| compound | system | theory | remark | polar soft-mode frequency ωSM along a [cm-1] | b-axis soft-mode frequency [cm-1] | soft-mode wavenumber along c [cm-1] | soft-mode share of the a-axis lattice permittivity | fraction of the b-axis ionic permittivity due to the soft mode | Δε_soft/ε_ion along c |
|---|---|---|---|---|---|---|---|---|---|
| anatase polymorph of TiO2 | (001) film clamped to the lattice of CaRuO3, space group I41/amd, the ideal anatase cell's axes a ≤ b | DFT (LDA) | the same calculation in r2SCAN+rVV10 missed its lab check; r2SCAN+rVV10 missed a lab check of how strain shifts anatase's soft mode | 226 | 226 | 352 | 0.83 | 0.83 | 1 |